{"compound": "oxidation of the Si–H bond in the silicon cluster model Si(SiH3)(OH)2–H by peracetic acid in water", "system": "stepwise oxidation mechanism, 3 additional explicit waters, etchant concentration 1 mol/L", "method": "PBE0-D3(BJ)/SMD//B3LYP-D4", "remark": "this method missed its lab check; the change with temperature is unreliable", "log10 of the pseudo-first-order Eyring rate constant per bond in s⁻¹ at 80 °C and 1 mol/L etchant": -0.5}
{"compound": "aqueous-phase silicon–oxygen bond scission by HF in silicon oxynitride modeled as the Si(OH)3-OSi(NH2)3 cluster", "system": "explicit solvation by 3 further H2O, 1 mol dm⁻³ etchant, by an associative mechanism", "method": "LC-ωPBE-D3(BJ)/SMD//B3LYP-D4", "remark": "this method missed its lab check; the change with temperature is unreliable", "log10 of the pseudo-first-order Eyring rate constant per bond in s⁻¹ at 80 °C and 1 mol/L etchant": 5.4}
{"compound": "aqueous oxidation of the Si-H bond of Si-H on the dimer of a nine-atom cage cut from Si(100) and capped with H (a cluster model of silicon) by H2SO5", "system": "extra explicit H2O: 3, etchant: 1 M and preassociated, oxidation: single-step", "method": "r²SCAN-D4/SMD//B3LYP-D4", "remark": "this method missed its lab check; the change with temperature is unreliable; B3LYP-D4 and ωB97M-V disagree, so the saddle may be misplaced", "log10 of the per-bond transition state theory rate in s⁻¹ at 80 °C with 1 M preformed etchant complex": 1.4, "log10 of the per-bond transition state theory rate in s⁻¹ at 130 °C with 1 M preformed etchant complex": 1.7}
{"compound": "aqueous reaction Si(CH3)(OH)2-OSiH3 + H2O (Si–O cleavage, low-k organosilicate cluster model)", "system": "no extra explicit H2O, [etchant] = 1 M, associative mechanism", "method": "LC-ωPBE-D3(BJ)/SMD//B3LYP-D4", "remark": "this method missed its lab check; the change with temperature is unreliable", "log10 of the per-bond transition state theory rate in s⁻¹ at 80 °C in pure H2O": -10.7, "log10 of the per-bond transition state theory rate in s⁻¹ at 160 °C in pure H2O": -7.2}